Q: What does r2SCAN+rVV10 + harmonic transition-state theory on rescaled r2SCAN geometries and vibrations give for B migration by the interstitial mechanism in TiSi (space group Pnma) (in the fastest direction, along [010]) (remark: not checked against measurements; most of the impurity would be trapped at vacancies, so a measured diffusivity would be lower)?
A: The log10 of the diffusion coefficient in m²/s at 100 °C is -30.2, the log10 of the diffusion coefficient in m²/s at 400 °C is -19.6, the log10 of the diffusion coefficient in m²/s at 800 °C is -14.7, the Arrhenius activation energy E_a of diffusion at 400 °C is 1.76 eV and the log10 of the diffusion pre-exponential factor D_0 (m²/s) at 400 °C is -6.4.